First-principles data

When the (010) facet of monoclinic GeHfO4 in P2_1/m (5.8 Å thick layer) is calculated with GGA-PBEsol, the avg. NN distance r_NN is 1.805 Å, the distance between the top and bottom atomic planes of the slab is 5.009 Å and the separation of the closest pair of atoms is 1.732 Å.